DFT results

We ran LDA+U on a two-dimensional (2D) nanosheet of UNI [No. 129] (N = 2 layers) and found that its VBM depth below vacuum is 5.06 eV.

When Al₄GaPAs₄(010) [No. 8] (4.0-Å-thick slab) is calculated with HSE, the VBM depth below vacuum is 6.15 eV.

We ran r²SCAN on the (100) surface of Ba2CaB2S6 [C2/m] (9.9 Å film) and found that its VBM depth below vacuum is 4.43 eV.

When distrontium silicate(001) [No. 70] (16.1-Å-thick slab) is calculated with HISS, the VBM depth below vacuum is 7.44 eV.

When the (100) surface of FrGaSSe [P-1] (5.5 Å film) is calculated with HLE16, the VBM depth below vacuum is 5.85 eV.

When ordered Hf₀.₅Ti₀.₅S₂(001) [No. 4] (12.2-Å-thick slab) is calculated with r²SCAN, the VBM depth below vacuum is 5.64 eV.

We ran PBEsol+SOC on Pd₃K₂Te₄(110) [No. 69] (11.4-Å-thick slab) and found that its VBM depth below vacuum is 4.20 eV.

We ran EV93 on Cd₃O₂Cl₂(001) [No. 14] (11.9-Å-thick slab) and found that its VBM depth below vacuum is 5.85 eV.